Computed values

At the DFT (LDA) level, a 2D form of B₂NP shows an E_vac − E_CBM of 3.9 eV. According to DFT-r2SCAN, a sheet of CrOCl (+1% uniaxial strain in its plane, at right angles to a shortest lattice vector, other dimensions held) has an E_vac − E_CBM of 5.0 eV. According to DFT-r2SCAN, a 2D form of SSeW (remark: doubtful) has an E_vac − E_CBM of 4.2 eV. According to DFT-r2SCAN, a 2D form of Ge₃S₄Se₂ (lattice parameters set to Sn₃S₄Se₂ values) has an E_vac − E_CBM of 6.0 eV. At the HSEsol level, a 2D form of BiInSnTe₄ (remark: doubtful) shows an E_vac − E_CBM of 4.9 eV. At the DFT-HSE06 level, a 2D form of Se₈Sn₃Ti (in-plane uniaxial ε = -0.75%, ⊥ shortest lattice translation) shows an E_vac − E_CBM of 5.7 eV. At the DFT-r2SCAN level, a 2D form of SnSe (tin selenide) (remark: doubtful: it relaxed to a cell whose proportions differ from the given one's by over 8%) shows an E_vac − E_CBM of 3.3 eV. At the HSEsol level, a 2D form of TiCl₃ (titanium trichloride) (remark: doubtful: this k-mesh is coarse for a metal) shows an E_vac − E_CBM of 4.4 eV. According to DFT-PBEsol, a 2D form of SnS₂ (tin disulfide) has an E_vac − E_CBM of 5.2 eV. At the DFT (LDA) level, a sheet of CdBr2 (+1% uniaxial strain in its plane, at right angles to a shortest lattice vector) shows an E_vac − E_CBM of 4.1 eV. According to HSEsol, a 2D form of C₃NH₅I (lattice parameters set to C₃NH₅Br values) has an E_vac − E_CBM of 2.4 eV. According to DFT-PBEsol, a sheet of PbFI (+2% uniaxial strain in its plane, at right angles to a shortest lattice vector, other dimensions held) has an E_vac − E_CBM of 4.3 eV. At the DFT-PBEsol level, a sheet of YI3 (on the lattice of NpI3) shows an E_vac − E_CBM of 3.8 eV. According to DFT-r2SCAN, a sheet of Sb2S3 (+1.6% uniaxial strain along a shortest lattice vector) has an E_vac − E_CBM of 4.2 eV. At the vdW-DF3-opt2 level, a 2D form of ordered SnSe₀.₅Te₀.₅ (biaxial strain ε∥ = +2%) shows an E_vac − E_CBM of 3.7 eV. At the mTASK level, a 2D form of Br₃In₂P₃Si₂ (lattice parameters set to Al₂Si₂P₃Br₃ values) (remark: doubtful) shows an E_vac − E_CBM of 3.3 eV.